Calculations on an O vacancy (charge +1; the missing O was bonded to 2 Ga and 1 Zn; nearest metals Ga at 1.6 Å, Zn at 1.8 Å, Ga at 2.0 Å, Ga at 3.3 Å and Ga at 3.4 Å) in a-In–Ga–Zn–O with cation ratio In:Ga:Zn = 1:1:4 with HSE06 on r²SCAN geometries (remark: not checked against measurements; a learned potential made the glass; it may ionize in a larger cell; this form is never the stable one in HSE06) yield a standard deviation of the whole ESR pattern from In, Ga and H hyperfine splittings of 68.8 mT, a standard deviation of the whole ESR pattern from In, Ga and H hyperfine splittings (without the nucleus that adds most) of 34.7 mT and a participation ratio of the spin (as a share of a cell of about 160 atoms) of 0.051.

Calculations on Mg substituting for Si in α-Si3N4 (6c site, 4 nitrogen neighbours, average distance 1.73 Å, chemical potentials fixed at the pure-element values) with HSE (remark: not checked against measurements) yield a formation energy with Fermi level in mid gap of 1.82 eV, a most stable charge with Fermi level in mid gap of -2 e, a formation energy with Fermi level at valence band top (charge -1) of 6.45 eV and a formation energy with Fermi level at valence band top (charge -2) of 7.95 eV.

Calculations on the reaction O-H* + ZrCl4 → O-ZrCl3* + HCl on a-HfO2 with an OH site density of 6.7 sites/nm² (simulation cell cross-section 1.19 nm²) with ωB97M-V//r²SCAN+rVV10 (remark: r2SCAN+rVV10 missed its lab check on barriers; one patch of a glass that a learned potential made) yield a transition-state energy (relative to the separated reactants) of -1.66 eV.

With r²SCAN, we obtain for an O atom (neighbours Ga at 1.86 Å (which has 4 O), Zn at 2.03 Å (5 O), Zn at 2.05 Å (4 O), In at 2.21 Å (5 O); 2.35 Å from the defect) at interstitial H (charge -1; as H on metal; nearest metals Zn at 1.7 Å, In at 1.8 Å, Zn at 2.8 Å, In at 2.8 Å and Ga at 2.9 Å) in amorphous InGaZnO4 (a-InGaZnO4) (remark: such values missed their lab check; a learned potential made the glass; usually not the lowest form at this charge; the sign means little, as η is near 1) a quadrupole coupling C_Q of ¹⁷O of 1.25 MHz and a field-gradient asymmetry η of 0.85.

Calculations on the gas-phase dissociative electron attachment e⁻ + Nb(O)H2 → Nb(O)H⁻ + H with ωB97M-V//ωB97X-D3(BJ) (remark: not checked against measurements; a ground state's spin is unsure) yield a thermochemical threshold energy at 0 K of 1.84 eV.

With PBEsol on HSE06 geometries, we obtain for a substitutional Be atom in diamond cubic Si (charge -1, spin 1/2, about C3v symmetry, nucleus: Si with 4 Si at 2.36 Å, 7.6 Å from the atom with the most spin, mean of 3 alike) (remark: probably depends on the cell's size) a net spin on the atom (in its Voronoi cell) of 0.009 electrons.

Calculations on an isolated pair of neutral Mg and Ar atoms (lowest electronic state found, classical scattering by the repulsive part of the potential, Ar striking Mg at rest, by laboratory energy) with scalar-relativistic r²SCAN (remark: not checked against measurements) yield a nuclear stopping cross section (at 264 eV) of 388 eV Å², a nuclear stopping cross section (at 793 eV) of 584 eV Å², a nuclear stopping cross section (at 2644 eV) of 878 eV Å² and a nuclear stopping cross section (at 7931 eV) of 1070 eV Å².

Calculations on SiO* dissociation to O* and Si* on the Ru(10-11) surface with harmonic transition-state theory on r²SCAN+rVV10//rev-vdW-DF2 (remark: the same calculation in rev-vdW-DF2 missed its lab check on barriers) yield a log10 of the forward rate constant in s⁻¹ (200 °C) of 7.7, a log10 of the forward rate constant in s⁻¹ (300 °C) of 8.7, a log10 of the forward rate constant in s⁻¹ (400 °C) of 9.3, a log10 of the backward rate constant in s⁻¹ (300 °C, per site at unit coverages) of 2.9 and a log10 of the reaction probability per collision from the gas (300 °C) of 0.0.

Calculations on a free-standing (101) film of 6 cation layers cut from tetragonal (P42/nmc) Hf0.5Zr0.5O2 (indexed on a 3.6 × 3.6 × 5.2 Å cell, Hf and Zr in alternate planes, bare, doped with 2 Gd for Hf and 1 O vacancy per 45 Å² cell, dopants in the second cation layer) with one-shot HSE06 on r²SCAN+rVV10 orbitals and geometries (remark: not checked against measurements; the k-mesh can miss a band edge; 4f levels left out) yield an ionisation energy (face near the dopants) of 6.71 eV, an ionisation energy (far face) of 7.89 eV, an electron affinity (face near the dopants) of 1.54 eV, an electron affinity (far face) of 2.72 eV and a calculated band gap (counting any surface states) of 5.17 eV.

With r²SCAN+rVV10, we obtain for AlMe2Cl adsorbed on bare tetragonal SrTiO3(001), TiO2-ended (coverage 0.83 per nm², intact) (remark: partly dissociated, with a bond stretched by over 18%; the real surface's reconstruction is left out; at best metastable, as a reacted form is lower in r2SCAN+rVV10) a net Bader charge on the adsorbate of 0.47 e and a vacuum level shift on adsorption of 0.43 eV.

Calculations on the aqueous equilibrium [VF5(OH)]⁻ ⇌ [VOF5]²⁻ + H⁺ with r²SCAN-D4/SMD//B3LYP-D4 with no outer waters and a literature proton hydration energy (remark: the same calculation in ωB97M-V/SMD missed its lab check; the method's mean absolute error on like measurements is 4.0 log units) yield a pKa at 25 °C of -4.0.

With r²SCAN ΔSCF, we obtain for a defect pair of C substituting for O and B substituting for Si in quartz (SiO2) (P3221, No. 154) (charge +1, atom: B with 2 O at 1.33 to 1.34 Å and 1 C at 1.59 Å, part of the defect) (remark: such values missed their lab check, which had only other elements) a core-level B 1s binding-energy shift (relative to B on Si's site at charge -1) of 1.81 eV, an initial-state part of the B 1s shift (relative to B on Si's site at charge -1) of 2.18 eV and a final-state (screening) part of the B 1s shift (relative to B on Si's site at charge -1) of -0.37 eV.